First-principles data

Formula & Symmetry & Method & Rigidity modulus [GPa] & Young's modulus (Y) [GPa] & Poisson ratio (ν) & Theoretical density [g/cm³] & Incompressibility K [GPa] & Elastic anisotropy index Aᵁ \\
\hline
NiPd$_{5}$Se$_{8}$ & F$\bar{4}$3m & r²SCAN & 21.3 & 59.6 & 0.40 & 7.14 & 98.0 & 0.01 \\
Li$_{3}$TaS$_{4}$ & P$\bar{4}$3m & r2SCAN+rVV10 & 7.0 & 17.7 & 0.26 & 2.54 & 12.3 & 3.4 \\
Rb$_{2}$AgBi & Cmcm & r2SCAN+rVV10 & 7.1 & 18.7 & 0.32 & 5.27 & 16.9 & 2.4 \\
pyrochlore In$_{2}$Ge$_{2}$O$_{7}$ & - & r²SCAN & 97.8 & 257 & 0.31 & 7.00 & 229 & 0.50 \\
Ti$_{5}$MnRu$_{6}$ & Immm & r²SCAN & 110 & 282 & 0.29 & 8.72 & 223 & 0.15 \\
Bi4Sb3Te & Pm & r2SCAN+rVV10 & 14.4 & 38.6 & 0.34 & 8.47 & 39.1 & 6.5 \\
Sc$_{6}$Rh$_{5}$Zn & Immm & r²SCAN & 49.8 & 133 & 0.34 & 6.98 & 135 & 0.12 \\
CuCoSnS$_{4}$ & Imma & r²SCAN & 51.6 & 131 & 0.27 & 4.92 & 95.8 & 0.25 \\